Computed values

Compound, System, Theory, Remark, Cl 2p3/2 core-electron binding energy shift (ΔCEBE) relative to Cl bound to Si in an isolated SiHCl3 molecule once the adsorbate-free substrate's work function is added [eV]
clean Co(0001), "Cl atom (bonded to 3 Co of the surface) of reacted SiHCl3 (split into Cl2Si (on Co), H (on Co) and Cl (on Co)), surface coverage 1.19 nm⁻²", PBEsol ΔSCF on r²SCAN+rVV10 geometries, not checked against measurements; other products may be lower, -2.81